Within LAK on r²SCAN geometries, a Ga atom (bonded to 5 O at 1.88 to 2.02 Å) in low-density amorphous InGaZnO4 (5.53 g/cm³) (pristine, quenched model 8) (remark: such values missed their lab check; a learned potential made the glass) is found to have a ⁷¹Ga quadrupole coupling constant (C_Q) of -13.6 MHz.